First-principles data

Sm-Fe-Al compound Sm2FeAl (No. 57) by PBE => cell volume per atom 22.7 Å³/atom
Ti-Nb-Al compound Ti2NbAl5 (No. 25) by PET-OMAD-S (machine-learned potential) (remark: without LO-TO splitting) => top zone-centre optical mode 351 cm⁻¹
MgReSbBi (No. 139), under an applied pressure of 1 GPa by PBEsol => relative volume change -1.349 %
β-WB (Cmcm), -1.5% uniaxial strain along [001] by MACE-MPA-0 (machine-learned potential) => strain-induced change in total energy 3.515 meV per atom, uniaxial tensile stress (negative in compression) -7.237 GPa
Ga3AlAs2Sb2 (No. 160) by MACE-MPA-0 (machine-learned potential) => enthalpy of formation -0.23 eV/atom
Fe (No. 139), uniaxial [100] strain of +0.8% by r²SCAN => magnetic moment per atom 0.00 μB/atom; vs experiment: Fe (bct, I4/mmm): saturation moment per atom = 2.2 μB (40 K, 0.8 nm film on MgO(001), Au capped, polarised neutron reflection)
Ge2PtS3Se3, nanosheet by r²SCAN => calculated direct gap Eg,dir 0.904 eV
2H-SiC, wurtzite starting geometry by PBE => calculated direct gap Eg,dir 3.954 eV; vs experiment: SiC (3C, F-43m): smallest direct gap = 5.8 eV (X5v-X1c critical point transition, assigned with band calculation, reflectivity)